DFT results

Compound & Symmetry & Functional & Result \\
\hline
orthorhombic Co4InAs3 & Imm2, orthorhombic & DFT-r2SCAN & nearest-neighbour Co–As distance 2.26 angstrom; nearest-neighbour Co–In distance 2.67 angstrom \\
monoclinic La6Sb3P2Se & C2/m, monoclinic & r²SCAN+rVV10 & nearest-neighbour La–P distance 3.03 angstrom; nearest-neighbour La–Se distance 3.12 angstrom; nearest-neighbour La–Sb distance 3.17 angstrom \\
tetragonal FeCoPt2 & P4/mmm, tetragonal & DFT-r2SCAN & nearest-neighbour Co–Pt distance 2.67 angstrom; nearest-neighbour Fe–Pt distance 2.67 angstrom \\
MnGa2Al6 & P-62m & DFT-r2SCAN & nearest-neighbour Mn–Al distance 2.57 angstrom; nearest-neighbour Ga–Al distance 2.66 angstrom \\